Calculations on Pd5Al7 in I4mm with HSE06 yield an enthalpy of formation of -0.8 eV atom⁻¹. Calculations on TaWTi2C4 in R3m with AM05 (remark: doubtful: it includes the strain energy of another functional's geometry) yield an enthalpy of formation of -0.6 eV atom⁻¹. With MACE-MPA-0 (machine-learned potential), we obtain for Ba$_2$Cu$_2$HfSe$_3$S$_2$ in No. 12 an enthalpy of formation of -1.3 eV atom⁻¹. Calculations on LaZnSn$_2$Si in No. 107 with r2SCAN yield an enthalpy of formation of -0.3 eV atom⁻¹. With vdW-DF-cx, we obtain for tungsten(IV) telluride in No. 187 (remark: doubtful: it includes the strain energy of another functional's geometry) an enthalpy of formation of 0.0 eV atom⁻¹. When WTe2 (Pmn21) is measured, the formation enthalpy is -38 kJ/mol (single crystal, 298.15 K, fluorine combustion calorimetry). With r2SCAN, we obtain for Sc$_3$Au$_2$Pt in No. 123 an enthalpy of formation of -1.0 eV atom⁻¹. Calculations on Mg$_5$SSe$_4$ in No. 71 with r2SCAN yield an enthalpy of formation of -1.5 eV atom⁻¹. Calculations on La$_2$NiPd in No. 123 with PBEsol yield an enthalpy of formation of -0.4 eV atom⁻¹. With WC, we obtain for zinc titanium nitride in No. 122 (remark: doubtful: it includes the strain energy of another functional's geometry) an enthalpy of formation of -0.9 eV atom⁻¹. Calculations on SrCa$_2$LiN in No. 123 with PET-OMAD-S (machine-learned potential) yield an enthalpy of formation of -0.4 eV atom⁻¹. With PBEsol, we obtain for Ru$_3$PtCu$_2$Al$_6$ in No. 107 an enthalpy of formation of -0.6 eV atom⁻¹. Calculations on Nb4GaC2P in P-6m2 with HSE06 yield an enthalpy of formation of -0.8 eV atom⁻¹. With PBEsol, we obtain for Zn$_2$Sn$_2$P$_3$As in No. 5 an enthalpy of formation of -0.2 eV atom⁻¹. Calculations on MoRhPt in I4mm with LDA yield an enthalpy of formation of -0.3 eV atom⁻¹. Calculations on Te$_2$As$_2$S in No. 166 with r²SCAN+D3(BJ) yield an enthalpy of formation of -0.1 eV atom⁻¹. Calculations on TaAlC2 in P4/mmm with AM05 yield an enthalpy of formation of -0.1 eV atom⁻¹. Calculations on TaMoPt2Al4 in Pmmm with BEEF-vdW yield an enthalpy of formation of -0.5 eV atom⁻¹. With PBEsol, we obtain for Pb$_2$SeS$_3$ in No. 6 an enthalpy of formation of -0.3 eV atom⁻¹. Calculations on Ti$_2$WC$_2$Si in No. 186 with WC (remark: doubtful: it includes the strain energy of another functional's geometry) yield an enthalpy of formation of -0.7 eV atom⁻¹. With HSE06, we obtain for PdAgO2 in Pmna (remark: doubtful: a missing or small moment may come from starting with too little spin, or none) an enthalpy of formation of -0.2 eV atom⁻¹. Calculations on MgAg4P2 in P42/mnm with PBEsol yield an enthalpy of formation of 0.0 eV atom⁻¹. Calculations on Co$_4$Pt$_2$Ni$_2$Al$_3$Si in No. 42 with PBEsol yield an enthalpy of formation of -0.1 eV atom⁻¹. Calculations on In$_2$PBi in No. 156 with PBEsol yield an enthalpy of formation of 0.0 eV atom⁻¹. With HSE06+D3(BJ), we obtain for AgAuGe2Se2S4 in Cm an enthalpy of formation of -0.2 eV atom⁻¹.